Simulation summary

Task: estimate the rev-vdW-DF2 result for HCOOH* → HCOO* + H* on Ru(0001) with 1.3 2,3-dimethylbutadiene molecules per nm² preadsorbed (1.59 nm² cell, dmbd: 2,3-dimethylbutadiene) (remark: this method missed its lab check on clean surfaces' barriers; the clean surface's cell may differ in width).
Answer: energy of the transition state less that on the clean surface, both relative to the gas -0.08 eV